At the r²SCAN level, Ti$_{6}$FeTe$_{2}$ (titanium iron telluride) (P$\bar{6}$2m) shows a free-carrier plasma frequency of 2.66 eV, an RMS Fermi velocity of 2.55 ×10⁵ m/s, a ρλ of 18.3 ×10⁻¹⁶ Ω m², a minimum plasma frequency of 1.41 eV, a ħω_p (max) of 4.15 eV and an electrical resistivity times electron mean free path (ρ·λ) for transport along the best axis of 7.67 ×10⁻¹⁶ Ω m².